DFT results

Calculations on In1 Ni2 Ta1 (Fm-3m, no. 225) with DFT (r2SCAN) yield a theoretical band-gap energy of 0.00 eV.